According to HSE, the (001) surface of tetragonal UBiTe in P4/nmm (8.9 Å film) (remark: doubtful: it includes the strain energy of another functional's geometry) has a surface energy σ of 0.33 J/m^2.
According to GGA-PBEsol, neutral Pd on the Zr site (PdZr) in tetragonal LaZrPd6 in P4/mmm (32-atom cell, from the pure elements) has a formation enthalpy of 3.86 eV.
At the r²SCAN level, the (010) surface of monoclinic La3Rh2In3 in C2/m (4.8 Å film) shows an electronic density of states near the Fermi level (within about 0.2 eV) of 0.901 states/eV per atom.
At the LDA level, monoclinic CsCaMnCl6 in C2 shows a maximum local spin moment of 3.712 Bohr magnetons.
At the GGA-PBEsol level, a neutral La vacancy (3-fold site) in LaB2C in R-3m (48-atom cell) shows an electronic density of states near the Fermi level (within about 0.4 eV) of 0.308 states/eV per atom.
According to MS-B86bl, PtAgCu5Al in R3m (remark: doubtful: it includes the strain energy of another functional's geometry) has a formation energy from the elements of -0.10 eV per atom.
At the MS-PBEl level, a Hf substitutional on Ti (Hf_Ti) in monoclinic TiV5 in C2/m (1 in 4) (remark: doubtful: it includes the strain energy of another functional's geometry) shows a substitutional energy of 0.37 eV.
At the r2SCAN+SOC level, a Sb substitutional on Ge (SbGe) in tetragonal Ni5SnGe in P4/mmm (1 in 4) shows a substitutional energy of 0.73 eV.
At the r2SCAN+D3(BJ)-ATM level, a sheet of W3Mo2S10 in Cm (1 layer) shows a conduction band minimum below the vacuum level of 4.16 eV.
At the LDA (VWN) level, an In substitutional on Zn (InZn) in tetragonal Rh2Zn in I4/mmm (1 in 9) shows an electronic density of states near the Fermi level (within about 0.4 eV) of 1.143 states/eV per atom.
At the GGA-PBEsol level, orthorhombic Au6Sn2BiSb3 in Amm2 shows an electronic density of states near the Fermi level (within about 0.4 eV) of 0.424 states/eV per atom, a G_VRH of 20.17 GPa, a Young's modulus E in the Hill approximation of 56.29 GPa, a highest Gamma-point phonon wavenumber of the calculated cell of 142.4 cm^-1, an excess enthalpy over a mechanical mixture of I4/mmm Au3SnSb2 and I4/mmm Au3SnBi2 of 3.318 meV atom⁻¹ and a Poisson's ratio (Hill) of 0.395.
According to r²SCAN, monoclinic In4AsNSb2 in Pm has a K_0 of 57 GPa.
According to GGA-PBEsol, a neutral Mg vacancy (VMg) (site 1 of 2) in monoclinic Mg2Zn2Se3Te in Cm (32-atom cell) (remark: doubtful: the moment doesn't fit the electron count, so bands are partly filled on this k-mesh) has a total magnetization of the cell of 1.022 Bohr magnetons and a maximum local spin moment of 0.224 Bohr magnetons.
At the r²SCAN level, neutral In on the Rh site (InRh) in tetragonal Zr2Rh2In in P4/mbm (30-atom cell) shows an electronic density of states near the Fermi level (within about 0.4 eV) of 0.572 states/eV per atom.
At the GGA-PBEsol level, the (11-20) surface of trigonal HgZn2S2Se in P3m1 (9.9 Å film) shows an ionization potential (IP) of 5.72 eV.
At the PET-MAD-S 1.6 (machine-learned potential) level, a neutral Pt vacancy (VPt) in tetragonal Ca2PtPd3Al4 in P-4m2 (40-atom cell, from the pure elements) shows a formation enthalpy of 2.35 eV.